First-principles data

Task: estimate the ωB97M-V//r2SCAN+rVV10 with a CCSD(T) cluster correction result for the etch step (*Si)2(*SiH)Si(OH) + H2O(g) → (*Si)2Si(OH)2 + *SiH2 (H2O breaking the Si-Si dimer bond) on Si(100)-(2×1):H with one H on each dimer atom (simulation cell with a 1.18 nm² cross-section parallel to the surface) (remark: not checked against measurements).
Answer: pre-reaction adsorption energy, negative for a bound state -0.41 eV and reaction energy referenced to the separated reactants -1.16 eV

Q: What does ωB97M-V//r2SCAN+rVV10 give for the reaction O-H* + SiMe3Cl → O-SiMe3* + HCl (first ligand exchange) on α-cristobalite SiO2(101) terminated by 4.9 non-geminal single silanol groups per nm² (cell cross-section 1.63 nm² parallel to the surface) (remark: not checked against measurements)?
A: The adsorption energy prior to reaction, negative for binding is -0.58 eV, the energy change on going from the separated reactants to the separated products is -0.29 eV, the reaction energy from separated reactants to separated products, best site found is -0.36 eV, the energy of reaction from isolated reactants to adsorbed products, before any product desorbs is -0.54 eV and the desorption energy of the gaseous product is 0.24 eV.

Q: What does RPBE//r2SCAN+rVV10 give for the etch step (*Ge)(*Si)(*SiCl)GeCl + HCl(g) → (*Ge)(*SiCl)GeCl2 + *SiH (HCl breaking the Ge-Si back bond) on (2×1) Si0.5Ge0.5(100) with one chlorine atom chemisorbed on each atom of the surface dimers (at the Ge that starts bonded to Cl at 2.16, Si at 2.41, Si at 2.47 and Ge at 2.44 Å, whose 2.41 Å bond breaks, 1.22 nm² cell) (remark: not checked against measurements; one random arrangement of the alloy)?
A: The pre-reaction adsorption energy (negative = favorable) is 0.07 eV and the E(product) − E(separated reactants) at the best site found is 1.01 eV.

Task: estimate the HSE06-D3(BJ)//r2SCAN+rVV10 result for the etch step HCl(g) → Cl (on 1 Zr) + H (on 1 O) (HCl splitting its H-Cl bond, starting over Zr and O) on fluorinated monoclinic ZrO2(-111), with 18.0 F per nm² (computational cell spanning 1.33 nm² in the surface plane) (remark: not checked against measurements; the surface is metastable, as it has a lower form).
Answer: pre-reaction adsorption energy (negative = favorable) -0.39 eV and ΔE_rxn from isolated reactants to product 0.46 eV